Computed values

* reactant complex of the gas-phase reaction Ru(tmm)(CO)2 + Si(OH)(CH3)(OSiH3)2 → RuH(OSi(CH3)(OSiH3)2)(tmm)(CO)2, singlet; second reactant: a molecular model of a silanol beside a methyl; surface modeled: a low-k organosilicate; tmm: trimethylenemethane: ωB97X-D3(BJ) Mayer bond order of the additional C–Si bond between the two reactants 0.15, overall charge on the first reactant's atoms by Hirshfeld (stockholder) partitioning 0.14 e
* reactant complex of the gas-phase reaction Mo(MeCp)(CO)(NO) + Si(OH)2(OSiH3)2 → MoH(OSi(OH)(OSiH3)2)(MeCp)(CO)(NO), singlet; second reactant: a molecular model of a geminal silanol; surface modeled: silica: ωB97X-D3(BJ) Mayer bond order of the additional C–Si bond between the two reactants 0.14, overall charge on the first reactant's atoms by Hirshfeld (stockholder) partitioning 0.18 e